Computed values

Formula & Symmetry & Case & Method & Hole mass (harmonic mean over directions) [m_e] & experimental value \\
\hline
diamond (carbon) & - & biaxial ε$_{∥}$ = -1%, (001) plane & PBEsol+D3 & 0.341 & unstrained C (diamond, Fd-3m): hole mass 0.75 m_e (298 K) \\
monoclinic tantalum niobium vanadium oxide (TaNb$_{2}$VO$_{10}$) & No. 6 & under an applied pressure of 3 GPa & GGA-PBE & 2.368 & - \\